First-principles data

Q: What does SevenNet-l3i5 (machine-learned potential) give for CoPdAu2Sn4 (C2/m) (under biaxial strain of -2.4% in the (100) plane)?
A: The energy relative to the unstrained structure is 9.548 meV/atom and the average in-plane normal stress (+ tensile, − compressive) is -2.894 GPa.